First-principles data

Ga2SrO4 in P21/c / r2SCAN / energy above the ground-state hull 0.0 meV/atom / atomisation energy per atom 5.15 eV per atom / density ρ 4.81 g/cm3
MgHf2O5 in Cmcm, Pm on Mg's site / r2SCAN with HSE06 band edges (remark: 4f levels left out) / E(-1/-2) - E_VBM 5.83 eV / E_CBM - E(-1/-2) 0.62 eV / E(-2/-3) - E_VBM 6.22 eV / E_CBM - E(-2/-3) 0.24 eV
C40 TaGe2 in P6422, (10-10) surface, ending in half a plane of Ta over 2 Ge / r2SCAN / Ta surface-atom displacement along the outward normal, referenced to the slab center -0.46 Å
IrFeZnO6(0001) surface in P-31c, top layer Zn, then 3 O, from the bulk band edges / r2SCAN / ionization potential (IP) 5.24 eV